DFT results

formula  space group  case  method  remark  result
α-Al2O3  R-3c  Ge on Al's site next to Mg on Al's site, charge -1, spin 1/2, about C3 symmetry, nucleus: O with 4 Al at 1.83 to 2.00 Å, 4.22 Å from the atom with the most spin, mean of 3 alike  DD-PBE0 on HSE06 geometries  this charge is never the stable one  ¹⁷O isotropic hyperfine coupling constant -6.03 MHz; A<sub>dip</sub>(¹⁷O) (A∥ = A<sub>iso</sub> + 2A_dip) -0.79 MHz; ¹⁷O NQCC 2.19 MHz; net spin within the atom's Voronoi cell 0.005 electrons
monoclinic zirconium dioxide  -  Sc–Sc defect pair (ScZr–ScZr), charge -1, spin 1/2, about C1 symmetry, nucleus: O with 2 Sc at 2.15 to 2.19 Å and 1 Zr at 2.24 Å, with the most spin  PBEsol on HSE06 geometries  this charge is never the stable one  ¹⁷O isotropic hyperfine coupling constant -20.1 MHz; A<sub>dip</sub>(¹⁷O) (A∥ = A<sub>iso</sub> + 2A_dip) -86.1 MHz; ¹⁷O NQCC -9.80 MHz; net spin within the atom's Voronoi cell 0.601 electrons
monoclinic hafnia  P2<sub>1</sub>/c  Ca–H defect pair (Ca<sub>Hf</sub>–H<sub>i</sub>), charge 0, spin 1/2, about C1 symmetry, nucleus: O with 1 H at 1.78 Å, 2 Hf at 2.02 to 2.07 Å and 1 Ca at 2.24 Å, 2.76 Å from the atom with the most spin  r2SCAN on HSE06 geometries  this charge is never the stable one; in a test radical the isotropic part was over 25% off the all-electron value  ¹⁷O isotropic hyperfine coupling constant -4.91 MHz; A<sub>dip</sub>(¹⁷O) (A∥ = A<sub>iso</sub> + 2A_dip) -4.03 MHz
HfSiO4  I41/amd  F on O's site next to interstitial H, charge +1, spin 1/2, about C1 symmetry, nucleus: O with 1 Si at 1.64 Å, 1 H at 1.82 Å and 2 Hf at 2.14 to 2.29 Å, 1.82 Å from the atom with the most spin  HSE  this charge is never the stable one  ¹⁷O isotropic hyperfine coupling constant -58.1 MHz; A<sub>dip</sub>(¹⁷O) (A∥ = A<sub>iso</sub> + 2A_dip) -20.7 MHz; ¹⁷O NQCC -2.44 MHz; quadrupolar asymmetry parameter η<sub>Q</sub> 0.11; net spin within the atom's Voronoi cell 0.118 electrons; site-projected net spin of s character (PAW sphere) 0.007 electrons
HZO  Pc  Cr-for-Hf substitution (CrHf), polar orthorhombic phase, Hf and Zr in alternate (001) planes, charge +1, spin 1/2, about C1 symmetry, nucleus: O with 1 Cr at 1.94 Å, 2 Zr at 2.17 to 2.30 Å and 1 Hf at 2.41 Å, 1.94 Å from the atom with the most spin  r2SCAN on HSE06 geometries  may be spin-contaminated; in a test radical the isotropic part was over 25% off the all-electron value  ¹⁷O isotropic hyperfine coupling constant 0.54 MHz; A<sub>dip</sub>(¹⁷O) (A∥ = A<sub>iso</sub> + 2A_dip) -5.89 MHz
cassiterite (stannic oxide)  -  In–In defect pair (InSn–InSn), charge 0, spin 1, about Cs symmetry, nucleus: O with 1 Sn at 2.13 Å and 2 In at 2.23 to 2.25 Å, with the most spin  r2SCAN on HSE06 geometries  in a test radical the isotropic part was over 25% off the all-electron value  ¹⁷O isotropic hyperfine coupling constant -47.0 MHz; A<sub>dip</sub>(¹⁷O) (A∥ = A<sub>iso</sub> + 2A_dip) -59.3 MHz
zircon-type ZrSiO<sub>4</sub>  -  La–H defect pair (La<sub>Zr</sub>–H<sub>i</sub>), charge +1, spin 1/2, about C1 symmetry, nucleus: O with 1 Si at 1.60 Å, 1 Zr at 2.19 Å and 1 La at 2.40 Å, 2.6 Å from the atom with the most spin  r2SCAN on HSE06 geometries  this charge is never the stable one; in a test radical the isotropic part was over 25% off the all-electron value  ¹⁷O isotropic hyperfine coupling constant -4.94 MHz; A<sub>dip</sub>(¹⁷O) (A∥ = A<sub>iso</sub> + 2A_dip) -8.89 MHz
β-gallium(III) oxide  C2/m  Ca–Ga defect pair (Ca<sub>Ga</sub>–Ga<sub>i</sub>), charge +1, spin 1/2, on the Ga site with 6 O at a mean 2.00 Å, about C1 symmetry, nucleus: O with 4 Ga at 1.89 to 2.11 Å, 1.89 Å from the atom with the most spin  HSE  this charge is never the stable one  ¹⁷O isotropic hyperfine coupling constant -74.1 MHz; A<sub>dip</sub>(¹⁷O) (A∥ = A<sub>iso</sub> + 2A_dip) -10.0 MHz; ¹⁷O NQCC 1.85 MHz; quadrupolar asymmetry parameter η<sub>Q</sub> 0.51; net spin within the atom's Voronoi cell 0.066 electrons; site-projected net spin of s character (PAW sphere) 0.008 electrons